crystal & symmetry & method & 5d-projected local density of states at the Fermi level per eV per hafnium atom & 4d-projected local density of states at the Fermi level per eV per ruthenium atom & 3d-projected local density of states at the Fermi level per eV per cobalt atom \\
\hline
Hf2Co3Ru & R-3m, #166 & r²SCAN & 0.59 & 0.58 & 0.86 \\